Computed values

According to r2SCAN with HSE06 band edges, a Gd atom occupying a Bi lattice site in monoclinic BiO9Sb3 in P2_1/m (in equilibrium with the host's decomposition products) has an energy of formation for net charge 0 with the electron chemical potential at the VBM of 0.09 eV.

At the r2SCAN with HSE06 band edges level, a Co atom occupying a Ta lattice site in double perovskite barium indium tantalate (Δμ at the growth limit of lowest defect ΔHf) shows an energy of formation for net charge +3 with the electron chemical potential at the VBM of -1.12 eV, an energy of formation for net charge +2 with the electron chemical potential at the VBM of -0.20 eV and an energy of formation for net charge +1 with the electron chemical potential at the VBM of 0.35 eV.

According to r2SCAN with HSE06 band edges, a Cl atom occupying an O lattice site in orthorhombic CaGe2O5 (Wyckoff position 4g (0.16, 0.06, 0), chemical potential limit giving the lowest defect formation energy) (remark: further charges may be stable) has an energy of formation for net charge +1 with the electron chemical potential at the VBM of -0.49 eV.

At the r2SCAN+rVV10 with HSE06 band edges level, a S atom occupying a F lattice site in monoclinic tritin octafluoride in P2_1/c (crystallographic site 4e at (0.31, 0.04, 0.14), synthesis conditions most favoring the defect) shows an energy of formation for net charge +3 with the electron chemical potential at the VBM of -1.58 eV, an energy of formation for net charge +2 with the electron chemical potential at the VBM of -1.19 eV and an energy of formation for net charge +1 with the electron chemical potential at the VBM of -0.21 eV.